DFT results

## monoclinic AlInSe8W2 in #8
r²SCAN results
remark: doubtful: two programs disagree under PBEsol
real refractive index (589 nm): 2.838

## hexagonal AlAuSc in #190, biaxial ε∥ = -0.8%, (10-10) plane
r²SCAN results
remark: doubtful: the k-mesh, or the interpolation on it, may be too coarse
strain-induced change in total energy: 1.375 meV/atom

## tetragonal O6Pb2RuTa in #123, pressure: 5 GPa
r²SCAN results
cell length a: 3.990 angstrom
unit-cell parameter c: 7.952 angstrom
crystallographic density Dx: 10.39 g/cm³
mean nearest-neighbour distance: 2.113 angstrom
shortest Ru nearest-neighbour distance: 1.995 angstrom
distance from ruthenium to the furthest atom in its first coordination sphere: 2.025 angstrom

## orthorhombic Ba2S6SeSn in #31
PBEsol results
hole effective mass mh* harmonically averaged over directions: 0.615 m₀

## hexagonal InPd3Sn2 in #187, pressure: 3 GPa
LAK results
DOS near EF (about ±0.2 eV): 0.415 states/eV per atom

## Al2GaN2As in I4mm
LAK results
remark: doubtful: the result may have an error that comes from the set-up or the analysis
reflectivity R(λ = 589 nm): 13.92 %
real refractive index (589 nm): 1.666
589 nm extinction coefficient: 0.796

## tetragonal GaS4V2 in #141, uniaxial [110] strain of +1%
PBEsol results
volume per atom: 17.5 Å^3/atom

## monoclinic Co4Rh4W in #8, biaxial ε∥ = +1%, (100) plane
HSE12 results
computed bandgap energy: 0.00 eV

## Pb4ZnS2Se3 in R-3m
HSE12s+SOC results
volume per atom: 25.8 Å^3/atom

## tetragonal lead hafnate in #99
r²SCAN results
cell length a: 4.111 angstrom

## CaCdPH in R-3m, on the lattice of CaZnPH
AM05 results
computed minimum direct band gap: 1.894 eV

## monoclinic Se4TiW in #10, in the HfWSe4 lattice
r²SCAN+rVV10 results
mean nearest-neighbour distance: 2.561 angstrom
⟨d⟩ from the Ti site to its 6 NNs: 2.569 angstrom

## tetragonal CrNi6Sn in #123
PBEsol results
DOS near EF (about ±0.2 eV): 0.925 states/eV per atom
spin polarization around the Fermi energy: 61.85 %
largest on-site spin moment: 1.682 μB
magnetocrystalline anisotropy energy E_MCA (positive favors an easy axis): 0.003 meV/atom
magnetocrystalline anisotropy constant K (K > 0 for an easy axis): 0.037 MJ/m³
orbital magnetic moment of the most magnetic element: 0.007 μB

## Fe7InAl4 in P-3m1
r²SCAN results
magnetization M: 1.43 Bohr magnetons per atom

## W2P3 in C2/m
PET-OMat-S (machine-learned potential) results
volume per atom: 15.6 Å^3/atom

## trigonal B2F2O3Sr in #157
r²SCAN results
elastic stiffness constant C33: 127.6 GPa
elastic stiffness constant C44: 50.10 GPa
Poisson's ratio (Hill): 0.204
longitudinal wave speed cL in a polycrystal: 6.848 km s⁻¹
aggregate shear-wave velocity VS: 4.176 km s⁻¹
Debye temperature derived from elastic moduli: 640.4 K